Q: What does HSE give for CsKZn2Sb2 (space group C2/m, monoclinic)?
A: The calculated band gap is 1.20 eV.

Task: estimate the HSE result for the (1 0 0) CaMnRuGe2 surface (space group I-4m2, tetragonal) (d_slab = 6.0 Å).
Answer: calculated band gap 0.00 eV